Computed values

According to PET-OMAD-S (machine-learned potential), Sn2Ge5C (Pm, No. 6) has a max. Γ phonon freq. (computed cell) of 620.3 cm^-1.
At the PET-MAD-S 1.6 (machine-learned potential) level, WTeCr2O12 (P4) shows a max. Γ phonon freq. (computed cell) of 1082 cm^-1.
According to PET-MAD-S 1.6 (machine-learned potential), Y3GaSc6N10 (Pm, No. 6) has a max. Γ phonon freq. (computed cell) of 629.8 cm^-1 and a formation energy referenced to the C2/m phases of Y2Sc3N5 and Ga2Sc3N5 of 20.78 meV/atom.
At the DFT (PBE) level, TiGe3As4O2 (P1, No. 1) shows a max. Γ phonon freq. (computed cell) of 696.0 cm^-1 and a hole conductivity effective mass (directional harmonic mean) of 0.690 m_e.
At the DFT (PBEsol) level, HfZrTi2O8 (Pm) shows a max. Γ phonon freq. (computed cell) of 972.9 cm^-1 and a formation energy referenced to the Pmc21 phases of ZrTiO4 and HfTiO4 of 0.157 meV/atom.
According to PET-OMat-S (machine-learned potential), Cs2LiSbI6 (Amm2, No. 38) has a max. Γ phonon freq. (computed cell) of 159.7 cm^-1.
At the MACE-MPA-0 (machine-learned potential) level, ordered Na0.75Li0.25CuO (Imm2, No. 44) shows a max. Γ phonon freq. (computed cell) of 589.9 cm^-1.
At the Tersoff (force field) level, diamond cubic Si (Fd-3m) shows a max. Γ phonon freq. (computed cell) of 536.0 cm^-1.